{"formula": "YHf3N4", "sg": "P63/mmc", "xc": "r2SCAN", "ΔE_H* (r2SCAN) [eV]": -1.23}
{"formula": "Ba2MoN3", "sg": "Cmce", "case": "(010) surface", "xc": "r2SCAN", "ΔE_H* (r2SCAN) [eV]": -0.54, "ΔE_S* (r2SCAN) [eV]": -2.82, "E_ads(H) − E_ads(S) (r2SCAN) [eV]": 2.28}
{"formula": "HfZr3C4", "sg": "Pm-3m", "case": "(100) surface, slab: large", "xc": "r2SCAN", "ΔE_H* (r2SCAN) [eV]": -0.62, "r²SCAN adsorption energy of OH [eV]": -0.191, "ΔE(H*) − ΔE(OH*) computed with r2SCAN [eV]": -0.43}
{"formula": "HfTi2C3", "sg": "Immm", "xc": "r2SCAN", "ΔE_H* (r2SCAN) [eV]": -0.72, "r²SCAN adsorption energy of OH [eV]": -0.379, "ΔE(H*) − ΔE(OH*) computed with r2SCAN [eV]": -0.34}
{"formula": "Mn2Fe5Al", "sg": "I4/mmm", "case": "(114) surface, slab: large", "xc": "r2SCAN", "ΔE_H* (r2SCAN) [eV]": -0.658}
{"formula": "Zr4Zn2O", "sg": "Fd-3m", "case": "(110) surface, slab: large", "xc": "r2SCAN", "ΔE_H* (r2SCAN) [eV]": -1.15}
{"formula": "Ni2Rh3", "sg": "C2/m", "case": "(11-2) surface", "xc": "r2SCAN", "ΔE_H* (r2SCAN) [eV]": -0.577}
{"formula": "ZrMoAl", "sg": "Amm2", "case": "(100) surface", "xc": "r2SCAN", "ΔE_H* (r2SCAN) [eV]": -0.766}
{"formula": "HfCuSiAs", "sg": "P4/nmm", "xc": "r2SCAN", "ΔE_H* (r2SCAN) [eV]": -0.72, "r²SCAN adsorption energy of CH3 [eV]": 0.21, "ΔE(H*) − ΔE(CH3*) computed with r2SCAN [eV]": -0.93}
{"formula": "Ca2CoNi2As3", "sg": "Immm", "case": "(001) surface", "xc": "r2SCAN", "ΔE_H* (r2SCAN) [eV]": 0.11, "ΔE_O* (r2SCAN) [eV]": -0.42, "E_ads(H) − E_ads(O) (r2SCAN) [eV]": 0.53}
{"formula": "CuAu7", "sg": "Fm-3m", "case": "(111) surface", "xc": "r2SCAN", "ΔE_H* (r2SCAN) [eV]": -0.02, "r²SCAN adsorption energy of OOH [eV]": 3.631, "ΔE(H*) − ΔE(OOH*) computed with r2SCAN [eV]": -3.65}
{"formula": "TiNiRh2", "sg": "P4/mmm", "case": "(111) surface", "xc": "r2SCAN", "ΔE_H* (r2SCAN) [eV]": -0.939}